Task: estimate the HISS result for the TaPd (110) surface (space group P4/mmm, tetragonal) (thickness t = 3.9 Å).
Answer: work function Φ 4.06 eV

Task: estimate the PBEsol+DMFT result for Sn substituting for Al (12-fold site) in Mn2CoAl3 (space group P4/mmm) (1 in 12).
Answer: highest long-lived on-site d-electron moment in the paramagnetic (PM) phase 2.281 μB and instantaneous d-shell moment (maximum over sites) 2.775 μB